First-principles data

Ba₄PoSe₃ in Pmmm by r2SCAN+rVV10 => per-atom electron population of the occupied Ba(5p) states 6.0, mean energy of the filled barium 5p states measured from the valence band edge -12.45 eV, per-atom electron population of the occupied Po(6p) states 5.4, mean energy of the filled polonium 6p states measured from the valence band edge -0.88 eV, per-atom electron population of the occupied Se(4p) states 5.5, mean energy of the filled selenium 4p states measured from the valence band edge -1.20 eV
PdCdK₂O₄ in P2/m by r2SCAN meta-GGA => per-atom electron population of the occupied O(2p) states 5.0, mean energy of the filled oxygen 2p states measured from the valence band edge -2.99 eV
YNa₃Sb₂Te₆ in C2/m by r2SCAN+rVV10 => per-atom electron population of the occupied Te(5p) states 4.7, mean energy of the filled tellurium 5p states measured from the valence band edge -2.03 eV
CrScLa₂Se₆ in P2₁/c by r2SCAN meta-GGA => per-atom electron population of the occupied Se(4p) states 4.7, mean energy of the filled selenium 4p states measured from the valence band edge -2.37 eV
ZnZr₄GeC₂ in P6̄m2 by r2SCAN meta-GGA => per-atom electron population of the occupied Zr(4d) states 3.0, DOS-weighted average of E − EF over occupied Zr 4d states -2.46 eV, per-atom electron population of the occupied Zn(3d) states 9.9, DOS-weighted average of E − EF over occupied Zn 3d states -6.78 eV, per-atom electron population of the occupied Ge(4s) states 1.5, DOS-weighted average of E − EF over occupied Ge 4s states -8.53 eV
LaIrPF in P4/nmm by r2SCAN meta-GGA => per-atom electron population of the occupied La(5d) states 1.6, DOS-weighted average of E − EF over occupied La 5d states -3.74 eV, per-atom electron population of the occupied La(4f) states 0.2, DOS-weighted average of E − EF over occupied La 4f states -2.70 eV, per-atom electron population of the occupied Ir(5d) states 7.7, DOS-weighted average of E − EF over occupied Ir 5d states -4.13 eV
MnLa₂O₂Se₂ in Cmc2₁ by r2SCAN meta-GGA => per-atom electron population of the occupied O(2p) states 4.7, mean energy of the filled oxygen 2p states measured from the valence band edge -3.45 eV, per-atom electron population of the occupied Se(4p) states 4.8, mean energy of the filled selenium 4p states measured from the valence band edge -2.13 eV
Np₃ZnRb₂O₁₂ in C2/m by r2SCAN+U => per-atom electron population of the occupied Np(5f) states 3.5, mean energy of the filled neptunium 5f states measured from the valence band edge -1.92 eV, per-atom electron population of the occupied O(2p) states 4.5, mean energy of the filled oxygen 2p states measured from the valence band edge -2.31 eV
Ru₂La₃Ge₇ in Cmmm by r2SCAN meta-GGA => per-atom electron population of the occupied Ge(4s) states 1.4, DOS-weighted average of E − EF over occupied Ge 4s states -8.45 eV, per-atom electron population of the occupied Ge(4p) states 2.6, DOS-weighted average of E − EF over occupied Ge 4p states -2.78 eV
CoO₅S in C2/c by r2SCAN+U => per-atom electron population of the occupied Co(3d) states 6.8, mean energy of the filled cobalt 3d states measured from the valence band edge -4.47 eV, per-atom electron population of the occupied S(3p) states 1.2, mean energy of the filled sulfur 3p states measured from the valence band edge -6.32 eV, per-atom electron population of the occupied O(2p) states 4.8, mean energy of the filled oxygen 2p states measured from the valence band edge -3.08 eV
InAu₃Mn in P2₁/m by r2SCAN meta-GGA => per-atom electron population of the occupied In(5p) states 2.7, DOS-weighted average of E − EF over occupied In 5p states -4.02 eV
GaZn₂Rh₅B₂ in P4/mbm by r2SCAN meta-GGA => per-atom electron population of the occupied Ga(4p) states 2.2, DOS-weighted average of E − EF over occupied Ga 4p states -4.03 eV, per-atom electron population of the occupied B(2p) states 2.4, DOS-weighted average of E − EF over occupied B 2p states -4.93 eV
Pt₂Mg in C2/m by r2SCAN meta-GGA => per-atom electron population of the occupied Pt(5d) states 9.2, DOS-weighted average of E − EF over occupied Pt 5d states -3.14 eV
SnSbSe4 in C2/m by r2SCAN+rVV10 => per-atom electron population of the occupied Sn(5s) states 1.3, DOS-weighted average of E − EF over occupied Sn 5s states -8.09 eV, per-atom electron population of the occupied Sn(5p) states 2.1, per-atom electron population of the occupied Sb(5s) states 1.7, DOS-weighted average of E − EF over occupied Sb 5s states -9.28 eV, per-atom electron population of the occupied Sb(5p) states 2.5
orthorhombic perovskite CoLuO₃ by r2SCAN+U => per-atom electron population of the occupied O(2p) states 5.0, mean energy of the filled oxygen 2p states measured from the valence band edge -2.79 eV
BaAgBi2 in P4/nmm by r2SCAN+rVV10 => per-atom electron population of the occupied Bi(6p) states 3.9, DOS-weighted average of E − EF over occupied Bi 6p states -1.77 eV
NiMo in P2₁/m by r2SCAN meta-GGA => per-atom electron population of the occupied Mo(4d) states 5.3, DOS-weighted average of E − EF over occupied Mo 4d states -2.83 eV, per-atom electron population of the occupied Ni(3d) states 8.8, DOS-weighted average of E − EF over occupied Ni 3d states -2.24 eV
NbMnMg₂O₆ in P1 by r2SCAN+U => per-atom electron population of the occupied Mn(3d) states 4.9, mean energy of the filled manganese 3d states measured from the valence band edge -3.63 eV, per-atom electron population of the occupied Nb(4d) states 2.5, mean energy of the filled niobium 4d states measured from the valence band edge -4.73 eV, per-atom electron population of the occupied O(2p) states 5.1, mean energy of the filled oxygen 2p states measured from the valence band edge -3.22 eV
NpZn₂HgO₆ in P1̄ by r2SCAN meta-GGA => per-atom electron population of the occupied Np(5f) states 3.6, mean energy of the filled neptunium 5f states measured from the valence band edge -1.56 eV, per-atom electron population of the occupied O(2p) states 4.9, mean energy of the filled oxygen 2p states measured from the valence band edge -2.74 eV
Ni5CuGe3 in P63/mcm by r2SCAN meta-GGA => per-atom electron population of the occupied Ge(4p) states 3.2, DOS-weighted average of E − EF over occupied Ge 4p states -4.74 eV
Ca₉Sr₃Ba₂ in Immm by r2SCAN meta-GGA => per-atom electron population of the occupied Ba(5p) states 6.0, DOS-weighted average of E − EF over occupied Ba 5p states -14.61 eV
CuMnTi₆ in I4/mmm by r2SCAN meta-GGA => per-atom electron population of the occupied Ti(3d) states 3.0, DOS-weighted average of E − EF over occupied Ti 3d states -1.31 eV, per-atom electron population of the occupied Mn(3d) states 6.1, DOS-weighted average of E − EF over occupied Mn 3d states -1.33 eV, per-atom electron population of the occupied Cu(3d) states 9.6, DOS-weighted average of E − EF over occupied Cu 3d states -3.75 eV
Mo₂GeB in P6₃/mmc by r2SCAN meta-GGA => per-atom electron population of the occupied Mo(4d) states 5.2, DOS-weighted average of E − EF over occupied Mo 4d states -3.43 eV, per-atom electron population of the occupied Ge(4s) states 1.3, DOS-weighted average of E − EF over occupied Ge 4s states -9.37 eV, per-atom electron population of the occupied Ge(4p) states 2.6, DOS-weighted average of E − EF over occupied Ge 4p states -3.81 eV
C₁₀H₁₁N₃O₂ in P1̄ by r2SCAN+rVV10 => per-atom electron population of the occupied C(2p) states 2.8, mean energy of the filled carbon 2p states measured from the valence band edge -5.48 eV, per-atom electron population of the occupied H(1s) states 0.7, mean energy of the filled hydrogen 1s states measured from the valence band edge -6.32 eV, per-atom electron population of the occupied O(2p) states 4.4, mean energy of the filled oxygen 2p states measured from the valence band edge -4.33 eV